G0W0@ωB97X-D3(BJ)//ωB97X-D3(BJ) gives gaseous RhH3 (name: rhodium trihydride) (remark: not checked against measurements) a binding energy of occupied level 1, counted from the highest, with levels of like energy grouped of 9.3 eV, a binding energy of occupied level 2, counted from the highest, with levels of like energy grouped of 11.9 eV and a binding energy of occupied level 3, counted from the highest, with levels of like energy grouped of 12.1 eV.
RPBE-D3//r2SCAN+rVV10 predicts that SiMe3Cl adsorbed on bare diamond(100), with symmetric dimers (2×1) (coverage 0.99 per nm², reacted: split into SiC2H6Cl (on C) and CH3 (on C), 1 Si-C bond opened) (remark: the same calculation in r2SCAN+rVV10 missed its lab check; other products may be lower) has an E_ads for reactive adsorption from the gas phase (negative if exothermic) of -2.85 eV.